Simulation summary

According to PBE+D3(BJ), Ta2WNbSe8 (P3m1) has a formation energy of -0.75 eV/atom.
According to PBE, TbFe3Ni6P5 (P63/mmc) has a formation energy of -0.64 eV/atom.
According to PBEsol, MnTi2SnO6 (R3) has a formation energy of -2.29 eV/atom.
At the PBE level, Tm2Cr3Ir9As7 (P-6) shows a formation energy of -0.39 eV/atom.
According to r²SCAN, Cs2RbBiF6 (Fm-3m) has a formation energy of -2.84 eV/atom.
According to PBE, Hf3Zr3CN5 (Cm) has a formation energy of -1.57 eV/atom.
According to LDA, Mg2MoN2F (P-6m2) has a formation energy of -1.33 eV/atom.
At the PBE level, BaMg4 (I4/mmm) shows a formation energy of -0.05 eV/atom.
At the PBE+D3(BJ) level, BiVSe2Te2 (P2/m) shows a formation energy of -0.26 eV/atom.
According to SevenNet-l3i5 (machine-learned potential), Au2CuSn3 (P-3m1) has a formation energy of -0.14 eV/atom.
According to PBEsol, Cr3RuAs4 (P2/m) has a formation energy of -0.14 eV/atom.
According to PBE+D3(BJ), zinc monosulfide (P63/mmc) (relaxed from the NiAs structure type) has a formation energy of -0.59 eV/atom. In experiments on ZnS (sphalerite, F-43m), the formation enthalpy is -205.98 kJ/mol (298.15 K).
At the PBEsol level, Sr4BiSb (Cmcm) shows a formation energy of -0.84 eV/atom.
According to LDA, CdF2 (P3121) (remark: doubtful: it includes the strain energy of another functional's geometry) has a formation energy of -2.19 eV/atom. Experiment gives CdF2 (C1 (fluorite), Fm-3m) a formation enthalpy of -2.42 eV/atom (298.15 K).
According to PBEsol, MgInP2C2 (Pmm2) has a formation energy of 0.35 eV/atom.
At the PBE level, RuCo3Si8 (C2/m) shows a formation energy of -0.39 eV/atom.
According to rSCAN, Pd2Ni2GeSi3 (Pm) (remark: doubtful: it includes the strain energy of another functional's geometry) has a formation energy of -0.39 eV/atom.
At the r²SCAN level, W2MoGeSi5 (Cm) (remark: doubtful: it includes the strain energy of another functional's geometry) shows a formation energy of -0.28 eV/atom.
According to PBE, LaYCo6Sn4 (P6/mmm) has a formation energy of -0.14 eV/atom.
At the PBE level, FePtB (Fmmm) shows a formation energy of -0.05 eV/atom.
According to SCAN, a two-dimensional crystal of W2SSe3 (remark: doubtful: it includes the strain energy of another functional's geometry) has a formation energy of -0.57 eV/atom.
At the PW91 level, Sr2Ag5Zn5 (P6mm) (remark: doubtful: it includes the strain energy of another functional's geometry) shows a formation energy of -0.22 eV/atom.
At the PBEsol level, VSnS3Se (P3m1) (remark: doubtful: it includes the strain energy of another functional's geometry) shows a formation energy of -0.54 eV/atom.
At the LDA level, VSiC2 (P3m1) (remark: doubtful: it includes the strain energy of another functional's geometry) shows a formation energy of 0.06 eV/atom.